First-principles data

trigonal WNb₂TiN₄ [P3m1] / rev-vdW-DF2 / DOS near E_F (about ±0.2 eV) 0.289 states/eV per atom
trigonal Hf₃Se₄Te₂ [P-3m1] / rVV10 / lowest ω_opt(Γ) (< 0 if imaginary) 17.64 cm-1